Calculations on Ga on In's site next to interstitial F in bixbyite In2O3 in Ia-3 (charge 0, spin 1/2, on the In site with 6 O at a mean 2.18 Å, about C1 symmetry, nucleus: In with 1 F at 2.14 Å and 6 O at 2.15 to 2.27 Å, 2.24 Å from the atom with the most spin) with HSE yield a ¹¹⁵In nuclear quadrupole coupling constant of -103 MHz, a quadrupolar asymmetry parameter η_Q of 0.81, a spin density integrated over the atom's Voronoi cell of -0.004 electrons, a s-projected spin magnetization within the atom's PAW sphere of -0.002 electrons, a spin-up minus spin-down p occupation in the atom's PAW sphere of -0.004 electrons and a d contribution to the site's PAW-sphere spin magnetisation of -0.001 electrons.